First-principles data

## InGaZnO₄ (amorphous, quench rate = 3 K/ps), O atom (bonded to 1 In, 1 Ga and 1 Zn; 3.38 Å from the defect) at interstitial H (charge +1; as a hydroxyl; nearest metals Zn at 2.5 Å, Zn at 2.6 Å, In at 2.7 Å, Zn at 2.9 Å and Zn at 3.0 Å)
LAK on r²SCAN geometries results
remark: such values missed their lab check; a learned potential made the glass
quadrupole coupling C_Q of ¹⁷O: 3.16 MHz